Calculated properties

r2SCAN+rVV10 gives monoclinic C₁₄H₁₂CoN₄ in C2/c an elastic constant (C44) of 2.4 GPa, an elastic constant (C55) of 10.8 GPa, an elastic constant (C66) of 8.1 GPa, an elastic constant (C15) of -0.5 GPa, an elastic constant (C25) of -3.1 GPa and an elastic constant (C35) of -4.4 GPa.
r²SCAN predicts that monoclinic Cs₂CuF₈ in C2/m has an energy above hull of 27 meV/atom, a cohesive energy of 2.92 eV/atom and a density of 3.96 g/cm³.
r²SCAN predicts that trigonal CsNaPtF₆ in P312 has a nearest neighbours (Pt–F) of 1.95 Å, a nearest neighbours (Na–F) of 2.31 Å and a nearest neighbours (Cs–F) of 2.97 Å.
r²SCAN predicts that monoclinic Mg₅MnS₆ in C2/m has an elastic constant (C11) of 156 GPa, an elastic constant (C12) of 44.0 GPa, an elastic constant (C13) of 42.3 GPa, an elastic constant (C22) of 156 GPa, an elastic constant (C23) of 42.3 GPa and an elastic constant (C33) of 158 GPa.